| Formula | Symmetry | measured | Method | Remark | Formation energy per atom [eV atom⁻¹] |
|---|---|---|---|---|---|
| Cu4In | I4/m, no. 87 | - | GGA-PBEsol | - | 0.02 |
| BaAu2P4 | Fddd, no. 70 | - | HSE06 | - | -0.54 |
| Y2SiGe3 | C222_1, no. 20 | - | GGA-PBEsol | - | -0.60 |
| NbCdCl4 | C2/m, no. 12 | - | r2SCAN+D3(BJ) | - | -1.20 |
| SrAgBi | P6_3/mmc, no. 194 | - | r²SCAN | - | -0.72 |
| Y4Te3S4 | C2/m, no. 12 | - | MACE-MPA-0 (machine-learned potential) | - | -1.71 |
| PtAuZn | I4mm, no. 107 | - | GGA-PBEsol | - | -0.29 |
| NbNiPd | I4mm | - | SCAN+rVV10 | - | -0.33 |
| SrRhAs | P6_3/mmc, no. 194 | - | GAM | - | -0.47 |
| MgPd3Ag2 | P-3m1, no. 164 | - | rSCAN | doubtful: it includes the strain energy of another functional's geometry | -0.33 |
| Ti2CuC | P63/mmc | - | r²SCAN | - | -0.50 |
| Hf7ZrAl4 | Cm, no. 8 | - | r²SCAN | - | -0.23 |
| dialuminum trisulfide (Al2S3) | Cc, no. 9 | Al2S3 (P61): formation enthalpy -172.9 kcal/mol, or -1.5 eV/atom (298 K, combustion microbomb calorimetry) | vdW-DF-cx | doubtful: it includes the strain energy of another functional's geometry | -1.17 |
| K2TlTaSe4 | I-42m, no. 121 | - | r²SCAN | - | -1.12 |
| Cu2SiSe3 | Imm2, no. 44 | - | LDA | - | -0.17 |
| Hf3Sb2 | R-3m, no. 166 | - | OFR2 | - | -0.37 |